r²SCAN gives Fe6CoAl (R3m) a modulus of rigidity (G) of 84 GPa and a Young's modulus of 216 GPa.

r2SCAN+rVV10 predicts that Na2MgAlF7 (Imma) has a modulus of rigidity (G) of 47 GPa and a Young's modulus of 116 GPa.

r²SCAN predicts that CaNi₃Al₂ (No. 191) has a modulus of rigidity (G) of 71 GPa and a Young's modulus of 178 GPa.

r2SCAN+rVV10 gives CsLaTe₂ (No. 166) a modulus of rigidity (G) of 15 GPa and a Young's modulus of 39 GPa.

As measured, Cr2AlC (P63/mmc) has a shear modulus of 121 GPa (ceramic) and a Young's modulus of 288 GPa (sample of density 5.1 g/cm3). PBEsol gives MAX-phase Cr₂AlC a modulus of rigidity (G) of 146 GPa and a Young's modulus of 353 GPa.

r²SCAN predicts that LiZrPd₆ (No. 123) has a modulus of rigidity (G) of 49 GPa and a Young's modulus of 133 GPa.

r²SCAN predicts that PbY₂O₂ (No. 139) has a modulus of rigidity (G) of 33 GPa and a Young's modulus of 86 GPa.

r2SCAN+rVV10 predicts that CaAu₂In (No. 225) has a modulus of rigidity (G) of 22 GPa and a Young's modulus of 60 GPa.

r²SCAN predicts that YRhSi₂ (No. 63) has a modulus of rigidity (G) of 42 GPa and a Young's modulus of 114 GPa.

r²SCAN gives LaBi₂O₄I (No. 123) a modulus of rigidity (G) of 35 GPa and a Young's modulus of 90 GPa.

r²SCAN predicts that LaTa₂O₆ (No. 12) has a modulus of rigidity (G) of 65 GPa and a Young's modulus of 168 GPa.

r2SCAN+D4 predicts that Cd2SeS (P3m1) has a modulus of rigidity (G) of 15 GPa and a Young's modulus of 42 GPa.

r2SCAN+rVV10 gives ilmenite-type MgMnO₃ a modulus of rigidity (G) of 103 GPa and a Young's modulus of 262 GPa.

r2SCAN+rVV10 predicts that Sr₃CdO₄ (No. 221) has a modulus of rigidity (G) of 62 GPa and a Young's modulus of 155 GPa.

PBEsol gives Zr6C5 (C2/m) a modulus of rigidity (G) of 148 GPa and a Young's modulus of 355 GPa.

r²SCAN predicts that ZrNbGa6 (P4/mmm) has a modulus of rigidity (G) of 95 GPa and a Young's modulus of 225 GPa.

r2SCAN+rVV10 predicts that NbBr₂ (No. 12) has a modulus of rigidity (G) of 13 GPa and a Young's modulus of 33 GPa.

r²SCAN gives Cu₂ZnSiSeS₃ (No. 7) a modulus of rigidity (G) of 37 GPa and a Young's modulus of 96 GPa.

r²SCAN predicts that Ca₄Fe₂O₇ (No. 64) has a modulus of rigidity (G) of 60 GPa and a Young's modulus of 154 GPa.

r²SCAN predicts that BaGeN₂ (No. 61) has a modulus of rigidity (G) of 54 GPa and a Young's modulus of 141 GPa.

r²SCAN predicts that SrLaMgTaO₆ (No. 7) has a modulus of rigidity (G) of 83 GPa and a Young's modulus of 210 GPa.

r²SCAN predicts that SmCu₄Ag (No. 216) has a modulus of rigidity (G) of 39 GPa and a Young's modulus of 106 GPa.

r²SCAN gives Ca₃Rh₂Bi₃ (No. 63) a modulus of rigidity (G) of 29 GPa and a Young's modulus of 75 GPa.

r2SCAN+D4 predicts that β-GaSe (P63/mmc) has a modulus of rigidity (G) of 19 GPa and a Young's modulus of 47 GPa.

r2SCAN+U gives Li₄Mn₃V₃Sb₂O₁₆ (No. 1) a modulus of rigidity (G) of 69 GPa and a Young's modulus of 178 GPa.

r2SCAN+rVV10 predicts that PtSbSe (P213) has a modulus of rigidity (G) of 43 GPa and a Young's modulus of 114 GPa.

r²SCAN gives B2 ScAl a modulus of rigidity (G) of 47 GPa and a Young's modulus of 119 GPa.

As measured, LiCl (Fm-3m) has a shear modulus of 19.3 GPa. As measured, LiCl (NaCl structure, Fm-3m) has a Young's modulus of 47.97 GPa (polycrystal, 298 K, Voigt-Reuss-Hill average of single-crystal constants, from single-crystal elastic constants). r²SCAN gives LiCl (P63mc) a modulus of rigidity (G) of 9 GPa and a Young's modulus of 25 GPa.

r²SCAN gives Ti₂Ge (No. 62) a modulus of rigidity (G) of 73 GPa and a Young's modulus of 184 GPa.

r²SCAN predicts that Nb₂W₃ (No. 139) has a modulus of rigidity (G) of 99 GPa and a Young's modulus of 262 GPa.

r²SCAN predicts that Pb₁₆FeZr₁₅O₄₈ (No. 1) has a modulus of rigidity (G) of 51 GPa and a Young's modulus of 127 GPa.

r²SCAN gives K2CuNbSe4 (Fddd) a modulus of rigidity (G) of 9 GPa and a Young's modulus of 24 GPa.